First-principles data

Hg₃SeTe₂ in P6₃mc | r²SCAN | cell volume per atom: 33.5 Å³ per atom
ZnHg3Se4 in Amm2 | PET-OMAD-S (machine-learned potential) | cell volume per atom: 28.5 Å³ per atom